Simulation summary

trigonal AlF (P-3, No. 147) / DFT-r2SCAN / density 3.03 g/cm³ / decomposition energy (negative if stable) 188 meV/atom / E_coh 4.63 eV atom⁻¹ / N(E_F) 0.22 per eV per atom
MnPd4H (Amm2) / DFT-r2SCAN / compression modulus 165 GPa
orthorhombic KH2PO4 / DFT-r2SCAN / magnetic moment 0.00 μ_B/atom
SrInAlO4 (Pna21) / DFT-r2SCAN / density 4.68 g/cm³ / decomposition energy (negative if stable) 127 meV/atom / E_coh 5.39 eV atom⁻¹